According to GGA-PBEsol, orthorhombic VFeRhPt (No. 47) (remark: doubtful) has an orbital magnetic moment of the most magnetic element of 0.056 μ_B. According to GGA-PBEsol, MnCo2Ge (Fm-3m) (+3% biaxial strain in the (001) plane) has an orbital magnetic moment of the most magnetic element of 0.015 μ_B, an elastic strain energy of 16.46 meV atom⁻¹ and an avg. in-plane stress (+ = tension) of 7.807 GPa. At the GGA-PBEsol level, tetragonal CoPt$_{2}$Pd$_{2}$ (No. 139) shows an orbital magnetic moment of the most magnetic element of 0.058 μ_B, an isotropic Poisson ratio (VRH) of 0.330, a polycrystalline P-wave velocity of 4.784 km/s, a polycrystalline transverse sound velocity of 2.413 km/s and a Debye temperature from elastic wave velocities of 334.3 K. According to GGA-PBEsol, cubic CrMn$_{2}$Co (No. 225) (+0.8% (110) biaxial strain) (remark: doubtful) has an orbital magnetic moment of the most magnetic element of 0.013 μ_B, an elastic strain energy of 1.549 meV atom⁻¹ and an avg. in-plane stress (+ = tension) of 3.015 GPa. At the LDA level, tetragonal FeAlSn (No. 107) shows an orbital magnetic moment of the most magnetic element of 0.049 μ_B. According to rVV10, tetragonal Mn$_{2}$CoGe (No. 123) (+3% (001) biaxial strain) has an orbital magnetic moment of the most magnetic element of 0.017 μ_B, an elastic strain energy of 16.78 meV atom⁻¹ and an avg. in-plane stress (+ = tension) of 6.639 GPa. According to r²SCAN, orthorhombic MnRhNiIn (No. 47) has an orbital magnetic moment of the most magnetic element of 0.008 μ_B, an isotropic Poisson ratio (VRH) of 0.330, a polycrystalline P-wave velocity of 5.027 km/s, a polycrystalline transverse sound velocity of 2.534 km/s and a Debye temperature from elastic wave velocities of 345.8 K. According to LDA, CoPd2Zn (P4mm) (+1.5% biaxial strain in the (001) plane, other dimensions held) has an orbital magnetic moment of the most magnetic element of 0.094 μ_B, an elastic strain energy of 7.385 meV atom⁻¹ and an avg. in-plane stress (+ = tension) of 5.907 GPa.